formula, symmetry, case, functional, result
GaIn2Sb3(010), Imm2, 20.3 Å thick layer, PET-OMat-S (machine-learned potential), γ_surf 0.36 J/m2
In4AlP4Sb, Imm2, -, DFT-HSE06, atomic volume 26.2 Å^3/atom
SrH4N2, Fddd, "Rb substituting for Sr, 1 in 4", MS0, maximum spin magnetic moment on a single atom 0.136 μ_B
Al2MoTi3(10-10), P-3m1, 11.6 Å thick layer, MACE-MPA-0 (machine-learned potential), γ_surf 1.98 J/m2
Ba2SrS3, P-3m1, "(10-10) surface, 11.4 Å film", SCAN, ionization energy 3.83 eV
YGa2AlN4, Pmm2, -, N12, median optical excitation energy 6.244 eV
Al2CuIrRu2, P4/mmm, -, r2SCAN-L, N(E) within ~0.4 eV of E_F 0.905 states/eV per atom
TiIrCuAl, F-43m, "(110) surface, 6.4 Å film", r2SCAN+D3(BJ)-ATM, work function Φ 4.37 eV